Formula & Symmetry & Theory & Remark & net magnetization [μ_B/atom] \\
\hline
Fe$_{5}$Li$_{9}$O$_{14}$ & P1, no. 1 & r²SCAN+U & the magnetic order is undecided & 0.11 \\
AsCsMn$_{2}$S & I4mm, no. 107 & PBE & - & 0.00 \\